Simulation summary

interstitial O near the interface of amorphous HfO2 on amorphous InGaZn4O7 (4.3 Å into the amorphous HfO2 from interface 1, bonded to 2 Hf + 1 O at charge +2, bonded to 3 Hf at charge -2) was studied in hybrid DFT (HSE06) (remark: one site in one model; not converged with the cell's size; this method missed its lab check; includes rebonding), where its vertical transition level relative to the a-InGaZn4O7 valence band maximum, q = +1 → 0 equals 2.81 eV, its energy gained by relaxing the defect in charge state 0 from the geometry of charge state +1 equals 1.63 eV and its mass-weighted atomic displacement on charge capture or emission, ΔQ (+1/0) equals 7.0 amu^½ Å.